First-principles data

[vdW-DF-cx] Ti₃MoSi₂ [P3̄m1], in the Ti₃MoAl₂ lattice: density of states within about 0.2 eV of the Fermi energy = 0.820 states/eV per atom
[DFT-PBEsol] Sn₂Si₇C [R3m], under biaxial strain of +0.75% in the (0001) plane: density of states within about 0.2 eV of the Fermi energy = 0.118 states/eV per atom, total energy per atom referenced to zero strain = 1.254 meV/atom, average of the two in-plane principal stresses (tension taken as positive) = 1.266 GPa
[DFT-r2SCAN] Ta₂Nb₂CN [P3m1], under biaxial strain of -2% in the (0001) plane: density of states within about 0.2 eV of the Fermi energy = 0.404 states/eV per atom, total energy per atom referenced to zero strain = 16.81 meV/atom, average of the two in-plane principal stresses (tension taken as positive) = -10.02 GPa
[DFT-PBEsol] HfTaMg2 [P4/mmm]: density of states within about 0.2 eV of the Fermi energy = 0.982 states/eV per atom, avg. Fermi velocity vF = 3.430 10⁵ m/s, polycrystalline shear modulus in the Voigt-Reuss-Hill approximation = 35.71 GPa, Hill Young's modulus EH = 94.67 GPa, elastic stiffness c11 = 123.3 GPa, elastic stiffness c12 = 94.63 GPa
[DFT-PBEsol] Ta3Sc2Zn [P4/mmm]: density of states within about 0.2 eV of the Fermi energy = 0.979 states/eV per atom
[DFT-HSE06] SrScSn [P4/nmm]: density of states within about 0.2 eV of the Fermi energy = 1.026 states/eV per atom
[optB86b-vdW] Ti₃W₅ [Im3̄m]: density of states within about 0.2 eV of the Fermi energy = 1.284 states/eV per atom
[OFR2] Ta₃Ir₅ [Amm2]: density of states within about 0.2 eV of the Fermi energy = 0.555 states/eV per atom
[DFT-r2SCAN] PtNiGe₂Si₂ [R3̄m], under uniaxial strain of -1.2% in the [0001] direction: density of states within about 0.2 eV of the Fermi energy = 0.310 states/eV per atom, total energy per atom referenced to zero strain = 0.965 meV/atom, uniaxial stress (tension positive) = -1.669 GPa
[DFT-PBEsol] NbMo [Cmmm]: density of states within about 0.2 eV of the Fermi energy = 0.598 states/eV per atom, avg. Fermi velocity vF = 7.873 10⁵ m/s, polycrystalline shear modulus in the Voigt-Reuss-Hill approximation = 82.39 GPa, Hill Young's modulus EH = 221.2 GPa, νH = 0.342, longitudinal sound velocity vl (polycrystalline) = 5.968 km s⁻¹
[PBEsol+U] Zr₃SnO [Pm3̄m]: density of states within about 0.2 eV of the Fermi energy = 1.405 states/eV per atom
[rSCAN] MgTiPdIn [F-43m]: density of states within about 0.2 eV of the Fermi energy = 0.511 states/eV per atom, avg. Fermi velocity vF = 4.022 10⁵ m/s
[DFT-PBEsol] Pd₄Au [Immm], under biaxial strain of +1.5% in the (010) plane: density of states within about 0.2 eV of the Fermi energy = 1.788 states/eV per atom, total energy per atom referenced to zero strain = 2.124 meV/atom, average of the two in-plane principal stresses (tension taken as positive) = 1.369 GPa
[optB86b-vdW] Ta₄Au [I4/m]: density of states within about 0.2 eV of the Fermi energy = 0.864 states/eV per atom
[DFT-r2SCAN] IrIn6 [P4/mmm], at 1 GPa (remark: doubtful): density of states within about 0.2 eV of the Fermi energy = 0.463 states/eV per atom
[LAK] CaCuAl₆ [P4/mmm]: density of states within about 0.2 eV of the Fermi energy = 0.195 states/eV per atom
[DFT-r2SCAN] Mg₂SiGe₂ [Cm]: density of states within about 0.2 eV of the Fermi energy = 0.210 states/eV per atom, polycrystalline shear modulus in the Voigt-Reuss-Hill approximation = 19.53 GPa, Hill Young's modulus EH = 52.36 GPa, νH = 0.340, longitudinal sound velocity vl (polycrystalline) = 4.800 km s⁻¹, transverse wave speed cT in a polycrystalline solid = 2.362 km s⁻¹
[r2SCAN+rVV10] B2 TiCo [Pm-3m]: density of states within about 0.2 eV of the Fermi energy = 0.597 states/eV per atom, avg. Fermi velocity vF = 4.214 10⁵ m/s, spin polarization near the Fermi level = 65.92 %, maximum local spin moment = 1.360 Bohr magnetons
[DFT-r2SCAN] Hf₂IrRh [Fm3̄m]: density of states within about 0.2 eV of the Fermi energy = 0.783 states/eV per atom, avg. Fermi velocity vF = 5.221 10⁵ m/s, unscreened plasma energy averaged over polarisation directions = 6.253 eV, bulk resistivity × MFP, directional mean = 7.389 10⁻¹⁶ Ω m²
[DFT-r2SCAN] Zr₂VC₃ [P3̄m1]: density of states within about 0.2 eV of the Fermi energy = 0.383 states/eV per atom, unscreened plasma energy averaged over polarisation directions = 3.813 eV, intraband plasma frequency ωp (E ∥ ab) = 3.696 eV, c-axis unscreened plasma energy = 4.037 eV, bulk resistivity × MFP, directional mean = 14.32 10⁻¹⁶ Ω m², resistivity–mean free path product in the basal plane = 15.41 10⁻¹⁶ Ω m²
[HSE03] TiAg₃ [P6₃/mmc], under biaxial strain of +2% in the (0001) plane: density of states within about 0.2 eV of the Fermi energy = 0.476 states/eV per atom, spin polarization near the Fermi level = 20.55 %, maximum local spin moment = 1.547 Bohr magnetons
[DFT-HSE06] Mg3In [P63/mmc]: density of states within about 0.2 eV of the Fermi energy = 0.413 states/eV per atom
[revTPSS] NbOsAs [F4̄3m], in the NbOsSb lattice: density of states within about 0.2 eV of the Fermi energy = 0.046 states/eV per atom
[DFT-PBEsol] Gd₂BiO₂ [I4/mmm], under biaxial strain of +2% in the (001) plane: density of states within about 0.2 eV of the Fermi energy = 0.146 states/eV per atom, spin polarization near the Fermi level = -9.61 %, maximum local spin moment = 6.836 Bohr magnetons, total energy per atom referenced to zero strain = 8.315 meV/atom, average of the two in-plane principal stresses (tension taken as positive) = 3.194 GPa
[optB88-vdW] NbSnS₂Se₂ [P3̄m1], under biaxial strain of -1.2% in the (0001) plane: density of states within about 0.2 eV of the Fermi energy = 0.373 states/eV per atom
[DFT-PBEsol] ZrHfMo [I4mm]: density of states within about 0.2 eV of the Fermi energy = 1.496 states/eV per atom, avg. Fermi velocity vF = 3.082 10⁵ m/s, unscreened plasma energy averaged over polarisation directions = 5.176 eV, intraband plasma frequency ωp (E ∥ ab) = 5.732 eV, c-axis unscreened plasma energy = 3.829 eV, bulk resistivity × MFP, directional mean = 6.934 10⁻¹⁶ Ω m²
[BEEF-vdW] ZrTi₂S₂Se₄ [C2/m]: density of states within about 0.2 eV of the Fermi energy = 0.160 states/eV per atom
[WC] Ca₂HfVN₄ [P2/m], in the Ca₂HfTaN₄ lattice (remark: doubtful: the cells may be in different spin or electronic states, so their differences needn't come from the stated change): density of states within about 0.2 eV of the Fermi energy = 0.404 states/eV per atom
[vdW-DF2] Ti₂W [I4/mmm], (001) biaxial strain, ε∥ = +3%, ε⊥ = 0: density of states within about 0.2 eV of the Fermi energy = 1.976 states/eV per atom, avg. Fermi velocity vF = 2.263 10⁵ m/s, total energy per atom referenced to zero strain = 26.21 meV/atom, average of the two in-plane principal stresses (tension taken as positive) = 7.954 GPa
[DFT-PBEsol] TaMn₄Os [F4̄3m]: density of states within about 0.2 eV of the Fermi energy = 0.947 states/eV per atom, polycrystalline shear modulus in the Voigt-Reuss-Hill approximation = 149.7 GPa, Hill Young's modulus EH = 388.4 GPa, elastic stiffness c11 = 502.7 GPa, elastic stiffness c12 = 226.7 GPa, elastic stiffness c44 = 158.2 GPa
[DFT-PBEsol] MoAu [Pmmn], on the lattice of TaAu: density of states within about 0.2 eV of the Fermi energy = 0.817 states/eV per atom
[DFT-r2SCAN] Nb6PtSn [Pm-3]: density of states within about 0.2 eV of the Fermi energy = 1.402 states/eV per atom